Crystal; System; Functional; Remark; Distance from the attacked In to the leaving O [Å]; Distance from the attacked In to the molecule's Cl [Å]; Distance from the molecule's Cl to the transferred H [Å]; Distance from the leaving O to the transferred H [Å]
amorphous InGaZnO4; reaction In-O + HCl → In-Cl + H-O of one molecule with one In-O bond, at one 2.09 Å bond picked as typical, with the attacked In bonded to 5 O, and the leaving O to 1 Ga, 1 Zn and 1 In at angles of 102° and 137° to the bond, in the product; r2SCAN+rVV10; "a learned potential made the glass; other bonds change too; the molecule falls apart with no barrier; the attacked bond doesn't fully break"; 2.26; 2.47; 2.67; 1.01